Formula; Symmetry; Functional; Result
NaInAs2O7; C2/c; r2SCAN; "nearest neighbours (As–O) 1.66 Å; nearest neighbours (In–O) 2.13 Å; nearest neighbours (Na–O) 2.34 Å"
Ca7Sb3N2; Cmmm, no. 65; r2SCAN; "nearest neighbours (Ca–N) 2.38 Å; nearest neighbours (Ca–Sb) 3.28 Å"